Co2NiCu2Al5 (space group P4mm); DFT-LDA; electronic density of states near the Fermi level (within about 0.4 eV) 0.388 states/eV per atom; spin polarization near the Fermi level 2.28 %; maximum local spin moment 0.405 μB
CuTiO2 (space group R-3m), (11-20) surface, 7.3 Å film; GGA-PBEsol; surface energy γ 1.1 J m-2